Calculated properties

Measurements on unstrained BaTiO3 (P4mm) find an electron mass of 6.5 m_e. cubic BaTiO₃ (No. 221) (uniaxial ε_[110] = -3.6%, ε⊥ = 0) was studied in TPSS, where its CBM effective mass equals 0.57 m_e.